First-principles data

## Ba3Sc2HfO9 [P-3m1]
SevenNet-0 (machine-learned potential) results
remark: without LO-TO splitting
highest-frequency Γ mode without LO–TO splitting: 665 cm-1

## Ag2Al2S3Te [C2]
N12-SX results
electron effective mass: 0.24 m_e

## TaZnTl2 [P4/mmm]
HSE06 results
remark: doubtful: it includes the strain energy of another functional's geometry
E_form: 0.56 eV/atom

## Ba2NiAg3Si2 [P3m1], external pressure of 6 GPa
r2SCAN+SOC results
DOS within ~0.2 eV of E_F: 0.401 states/eV per atom

## C15H7Cl2N4O2 [P2_1/c]
HSE12s results
electron effective mass: 0.95 m_e

## KTlO [C2/m], uniaxially strained by +1.6% along [100], zero transverse strain
r²SCAN results
electron effective mass: 0.42 m_e

## Pb2GeO4 [I4/mmm]
MS0 results
E_form: -1.30 eV/atom

## Ti2S3Te [P3m1], at 6 GPa
r2SCAN+D3(BJ) results
cell parameter a: 3.394 angstrom
cell parameter along the c axis: 11.27 angstrom
mass per unit volume: 4.720 g/cc
average nearest-neighbor distance: 2.440 angstrom
shortest bond length from S to its first coordination sphere: 2.348 angstrom
d_max from S to its first coordination shell: 2.406 angstrom